Crystal & Space group & Case & Theory & G [GPa] & Young's modulus [GPa] \\
\hline
La₃Ir₂PtGa₃ & P6̄2m, #189 & - & r2SCAN meta-GGA & 32 & 87 \\
Mg₂Ti₂NbN₅ & I4₁/a, #88 & - & r2SCAN meta-GGA & 177 & 427 \\
A15 Mo₃Al & - & - & DFT (PBE) & 122.3 & 310 \\
BaEuCd₂ & Fm3̄m, #225 & - & r2SCAN meta-GGA & 14.7 & 37.1 \\
Cs₂WO₄ & C2/m, #12 & - & r2SCAN+rVV10 & 9.3 & 24.8 \\
Tl₃SbTeSe₂ & P2₁2₁2₁, #19 & - & r2SCAN+rVV10 & 10 & 26 \\
HfTaInC & R3m, #160 & - & r2SCAN meta-GGA & 94.1 & 236 \\
GdScCl₆ & R3̄, #148 & - & r2SCAN meta-GGA & 16.3 & 39 \\
NaRuP & P4/nmm, #129 & - & r2SCAN meta-GGA & 44 & 111 \\
Ti₄VOs₂Cu & P4/mmm, #123 & no spin & r2SCAN meta-GGA & 65 & 175 \\
SrAs2O6 & P-31m & - & r2SCAN meta-GGA & 66 & 168 \\
LiBF₄ & P3₁21, #152 & - & DFT (PBE) & 6.7 & 16 \\